Q: What does r2SCAN + SOC give for monoclinic Co$_{2}$Ni$_{3}$Rh$_{2}$ (space group No. 12)?
A: The magnetocrystalline anisotropy energy per unit volume is 0.25 MJ/m³, the magnetic anisotropy ΔE is 0.025 meV per magnetic atom, the anisotropy field B$_{a}$ is 0.55 T, the magnetic hardness parameter √(K/(μ₀M_s²)) is 0.49, the theoretical (BH)_max is 256 kJ/m³ and the spin magnetization is 1.13 T.